First-principles data

Compound; Space group; System; Theory; Mean outward shift of the defect site's first shell of neighbours [Å]; Largest shift of a host atom [Å]
CrRh2Sn intermetallic; I4/mmm; point defect V_Cr⁰, 32 atoms/cell; r2SCAN; 0.006; 0.101
Mn3Cu3Se8; R-3m; neutral Cu vacancy (4-fold site), 28-atom cell; r2SCAN; 0.009; 0.091
Ba2RuRhGe2 (barium ruthenium rhodium germanide); P-4m2; point defect V_Rh⁰, 24 atoms/cell; PBEsol; -0.213; 0.257
Sc3RuPt2 intermetallic; P4/mmm; point defect Ru_Pt⁰, 24 atoms/cell; r2SCAN; -0.016; 0.036
Hf6GeAs2; P31m; point defect Ge_As⁰, 27 atoms/cell; r2SCAN; -0.002; 0.007
SnSi5C6; Pmm2; neutral Si-on-C antisite (site 1 of 4), 48-atom cell; HSE06; 0.247; 0.276
HfSnS4 (hafnium tin sulfide); P3m1; point defect V_S⁰ (site 4 of 8), 48 atoms/cell; r2SCAN+D3(BJ); 0.000; 0.693
Cd2Mg2S3Se; Cm; point defect V_Mg⁰ (next to 4 S), 32 atoms/cell; r2SCAN; 0.200; 0.332
Sc2AgGa intermetallic; P4/mmm; point defect V_Ga⁰, 32 atoms/cell; r2SCAN; -0.042; 0.054
Nb6C3N; R3; point defect C_N⁰, 40 atoms/cell; r2SCAN; 0.006; 0.024
In3Ga3Al2P8 (indium gallium aluminum phosphide); P-4; point defect V_Al⁰ (site 2 of 2), 32 atoms/cell; r2SCAN; -0.103; 0.103
Ba3Au9Sn2 intermetallic; C2/m; point defect V_Sn⁰, 28 atoms/cell; r2SCAN; 0.077; 0.270